Within r²SCAN on HSE06 geometries, the (Be_i + Mn_Ga) complex in hexagonal gallium nitride (charge +1, spin 5/2, about Cs symmetry, nucleus: Mn with 4 N at 1.97 to 2.18 Å and 1 Be at 2.28 Å, part of the defect and with the most spin) (remark: transition-metal guests' couplings missed their lab check; the orbital term is left out, and may be large) is found to have an isotropic ⁵⁵Mn HFC a_iso of -16.3 MHz and a ⁵⁵Mn dipolar HFC constant (A∥ − A_iso)/2 of -1.96 MHz.

The (Zr_Sc + Al_Sc) complex in C-type scandium oxide (charge state 0, C1 symmetry) was studied in RPBE at r²SCAN's lattice, where its mean Al–O distance (defect Al to 5 O neighbours) equals 1.960 Å.

Within r²SCAN on HSE06 geometries, Ag_Ga in cubic gallium arsenide (charge -1, spin 1/2, about C1 symmetry, nucleus: As with 4 Ga at 2.46 to 2.47 Å, 3.96 Å from the atom with the most spin) (remark: sensitive to the k-mesh; rough, as it's sensitive to the k-mesh) is found to have a ⁷⁵As nuclear quadrupole coupling constant of -7.14 MHz.

The reaction Cu(acac)2 → Cu(acac)* + acac* (dissociative adsorption) on uncovered Mo(110) surface (surface supercell of 1.12 nm²) was studied in rev-vdW-DF2//r²SCAN+rVV10 (remark: not checked against measurements; a bond of the adsorbed molecule has already changed), where its E_ads before reaction (negative = bound) equals -5.40 eV.

the third transition state in the aqueous cleavage of the Si-Si bond of SiH(OH)2-SiH3 (a cluster model of silicon) by HF2⁻ with NH4⁺ (3 further explicit waters, etchant at 1 mol/L, its parts already together, associative path; at this point: 3 H transfers) was studied in B3LYP-D4/C-PCM, where its Si–Si(leaving group) distance equals 4.118 Å and its modulus of the imaginary frequency ω_i equals 417 1/cm.

Within HSE06, La_Ga in alpha-gallium oxide in R-3c, #167 (neutral charge state, relaxed off-site La configuration) is found to have an interatomic distance from La to each of its 3 nearest O among the neighbours of La and of its original site of 2.18 Å, a longitudinal force constant between La and each of the 3 nearest O atoms neighboring it or its starting site of 11.6 eV/Å², an interatomic distance between La and the 4th through 6th closest of the oxygen atoms adjacent to it or to its unrelaxed position of 2.52 Å and a La–O stretching force constant for the 4th to 6th nearest O among the neighbors of La and of its initial site of 2.0 eV/Å².

F-43m BP with [Si_P] = 1.3×10²¹ cm⁻³ (3.12% of P sites) (periodic dopants in the neutral charge state, lattice vectors of the r2SCAN-relaxed undoped host, spin-orbit effects omitted) was studied in TASK on r²SCAN geometries (remark: not checked against measurements), where its p/N_A equals 1.

Within r²SCAN, an O atom (bonded to 1 In, 1 Ga and 1 Zn; 2.96 Å from the defect) at an O vacancy (charge +2; the missing O was bonded to 2 Ga and 1 Zn; nearest metals Ga at 1.9 Å, Zn at 2.6 Å, Ga at 2.6 Å, Ga at 3.3 Å and Zn at 3.4 Å) in amorphous In-Ga-Zn-O (In:Ga:Zn = 1:3:2) (remark: not checked against measurements; a learned potential made the glass; without the cell's charged background, about 0.2 eV higher per unit of positive charge; with the core hole its sign may differ) is found to have an initial-state O 1s binding energy relative to the average for oxygen in the defect-free film of -0.21 eV and an initial-state chemical shift of the O 1s XPS binding energy from the same atom's defect-free value of -0.31 eV.

Within r²SCAN ΔSCF on r²SCAN+rVV10 geometries, an S atom (bonded to H and C, and to Zr of the surface; donating an H bond to O) of intact adsorbed MeSH on clean m-ZrO2(-111) (coverage = 0.75/nm2) (remark: not checked against measurements; at best metastable, as a reacted form is lower) is found to have a core-level S 2p3/2 binding-energy shift (relative to S bonded to H and C in gaseous MeSH) of -0.91 eV, an initial-state part of the S 2p3/2 shift (relative to S bonded to H and C in gaseous MeSH) of 0.90 eV and a final-state (screening) part of the S 2p3/2 shift (relative to S bonded to H and C in gaseous MeSH) of -1.81 eV.

Within r²SCAN+rVV10//rev-vdW-DF2, Ir(acac)(CO)2* → Ir(acac)(CO)* + CO* on Ir(211) (B precoverage 2.2 nm⁻²) (1.82 nm² cell, acac: acetylacetonate) (remark: the same calculation in rev-vdW-DF2 missed its lab check on clean surfaces' barriers; it binds differently on the clean surface) is found to have a transition-state energy relative to that on the clean surface, both referenced to the gas phase of 1.20 eV.

Within harmonic transition-state theory on rev-vdW-DF2, the reaction CpH* → (Cp)* + H* on Al-terminated NiAl(100) (remark: this method missed its lab check on barriers) is found to have a log10(k_f/s⁻¹) at 200 °C of 2.8, a log10(k_f/s⁻¹) at 300 °C of 4.8, a log10(k_f/s⁻¹) at 400 °C of 6.2, a base-10 logarithm of the per-site reverse rate constant in s⁻¹ at 300 °C and unit coverages of 2.0 and a common logarithm of the reaction probability per molecule striking the surface from the gas at 300 °C of 0.0.

the gas-phase ion-pair formation e⁻ + VO(OEt)3 → V(OEt)3⁺ + O⁻ + e⁻ was studied in B2GP-PLYP-D3(BJ)//ωB97X-D3(BJ) (remark: not checked against measurements), where its thermodynamic threshold energy at 0 K equals 11.66 eV.

Within PBE0-D3(BJ)/SMD//B3LYP-D4, the breaking of the Si-N bond by H2F3⁻(aq) in SiN_x modeled as the cluster Si(NH2)(OH)2-NH2 (microsolvated by 3 extra waters, 1 mol/L etchant, associative route) (remark: this method missed its lab check; ωB97M-V's Si-N barriers are far below those from measured etch rates) is found to have a Gibbs energy of activation at 25 °C taken as the largest increase from the reactants or any preceding minimum of 37.9 kJ/mol and a base-10 logarithm of the per-bond Eyring rate in s⁻¹ at 25 °C and an etchant concentration of 1 mol L⁻¹ of 6.2.

An O atom (bonded to 4 In; 2.88 Å from the defect) at interstitial H (charge +1; as a hydroxyl; nearest metals Ga at 2.6 Å, In at 2.7 Å, In at 2.8 Å, In at 2.9 Å and Zn at 3.3 Å) in amorphous In-Ga-Zn oxide (In:Ga:Zn = 5:1:6) was studied in LAK on r²SCAN geometries (remark: such values missed their lab check; a learned potential made the glass), where its ¹⁷O quadrupole coupling constant (C_Q) equals 2.03 MHz.

Within rev-vdW-DF2, Co(acac)2 adsorbed on Co/Si-terminated CoSi(100) precovered with 14.1 Si per nm² (1.56 nm² cell, acac: acetylacetonate) (remark: the surface itself rearranges; an adsorbed state may be short-lived) is found to have a net charge of the adsorbed species by Bader analysis of -1.77 e, an adsorption-induced work function change of -0.88 eV and a harmonic ν_max of the adsorbate of 3108 1/cm.

Within r²SCAN, an In atom (bonded to 6 O; 3.57 Å from the defect) at interstitial H (charge +1; as a hydroxyl; nearest metals Ga at 2.3 Å, Ga at 2.4 Å, Ga at 2.7 Å, Ga at 2.8 Å and In at 2.9 Å) in In-Ga-O in the amorphous phase (In:Ga at. ratio 1:1) (remark: not checked against measurements; a learned potential made the glass; without the cell's charged background, about 0.2 eV higher per unit of positive charge; with the core hole its sign may differ) is found to have an initial-state In 1s binding energy relative to the average for indium in the defect-free film of -0.36 eV and an initial-state chemical shift of the In 1s XPS binding energy from the same atom's defect-free value of 0.02 eV.